Within transition-state theory on r²SCAN+rVV10, the reaction [C4H12NSi]* + Mo(C6H6)2 → [C4H12NSi]Mo(C6H6)* + C6H6 at a full inhibitor layer of bis(dimethylamino)dimethylsilane (bound by SiMe2(NMe2)2 + H* → SiC4H12N* + C2H7N; 2.1 per nm²) on OH-terminated amorphous SiO<sub>2</sub> (4.1 OH nm⁻²) (cell footprint 1.45 nm², gas pressure set to 10 Pa) (remark: not checked against measurements; a structure isn't fully relaxed; from a constrained structure, not a true saddle; one patch of a glass that a learned potential made; the slab has a lower form; with estimated vibrations) is found to have a log10 of the net rate per site in s⁻¹, ignoring competing reactions (150 °C) of -19.9, a log10 of the net rate per site in s⁻¹, ignoring competing reactions (250 °C) of -15.5 and a log10 of the net rate per site in s⁻¹, ignoring competing reactions (350 °C) of -12.5.